CIN [No. 129] | r²SCAN+D3(BJ) | theoretical Eg 4.38 eV
Nb3MoAl4 [Fmm2] | r²SCAN | theoretical Eg 0.00 eV
Au2InBi2 [P63/mmc] | MVS | theoretical Eg 0.00 eV
SnPtS2Se2 [No. 6] | rev-vdW-DF2 | theoretical Eg 0.55 eV